According to r²SCAN shifted to the HSE06 gap, Li₃RhO₄ (C2/m) has a calculated optical absorption onset relative to Eg of 0.17 eV, a direct-transition absorption onset at α = 10 × 10⁴ cm⁻¹ of 2.40 eV, an α_dir(589 nm) of 0.00 per μm and a η_max of an ideal 0.5 μm thick solar cell (direct transitions only) of 18.0 %.

According to r²SCAN+rVV10, Rb6BrCl2F3 (C2/m) has a density-of-states mass of conduction electrons of 0.44 m_0, an electron effective density of states (Nc) at 300 K of 7.4e+18 cm⁻³, an energy separation between the two lowest conduction bands of 1.27 eV, a hole effective mass of 2.9 m_0, a hole density-of-states effective mass of 6.2 m_0 and a valence-band effective DOS at 300 K of 3.8e+20 cm⁻³.

According to r²SCAN, CePtZn (Pnma) has a calculated energy band gap of 0.00 eV.

According to r²SCAN, Fe₂Ge (Pnma) has an average volume of iron atoms by Bader partitioning of 11.4 Å³ and an average volume of germanium atoms by Bader partitioning of 15.3 Å³.